Computed values

WNbS2Se2 (Pm) | LDA (remark: doubtful: it includes the strain energy of another functional's geometry) | enthalpy of formation: -0.92 eV atom⁻¹